DFT results

r²SCAN run on YGa6Al5 [Cmmm, orthorhombic] finished: resistivity × MFP, worst axis = 11.3 ×10⁻¹⁶ Ω m²
r²SCAN+rVV10 run on Y4PdTeSe2 [P2/m, monoclinic] finished: resistivity × MFP, worst axis = 33.5 ×10⁻¹⁶ Ω m²
r²SCAN+rVV10 run on La2AuTe4 [P21/m] finished: resistivity × MFP, worst axis = 378 ×10⁻¹⁶ Ω m²
r²SCAN run on LuScIn [P63/mmc] finished: resistivity × MFP, worst axis = 21.9 ×10⁻¹⁶ Ω m², transport spin polarization = 24 %
r²SCAN run on Mn3Ni12Sb [P4/mmm, tetragonal] finished: resistivity × MFP, worst axis = 18.0 ×10⁻¹⁶ Ω m², transport spin polarization = 71 %
r²SCAN run on Hf8C4N3 [C2/m] finished: resistivity × MFP, worst axis = 24.0 ×10⁻¹⁶ Ω m²
r²SCAN run on Ca2LaAg2Sn2 [R-3m, rhombohedral] finished: resistivity × MFP, worst axis = 41.9 ×10⁻¹⁶ Ω m²
r²SCAN run on Sr5Ag2Zn [I4/mcm, tetragonal] finished: resistivity × MFP, worst axis = 39.0 ×10⁻¹⁶ Ω m², transport spin polarization = -11 %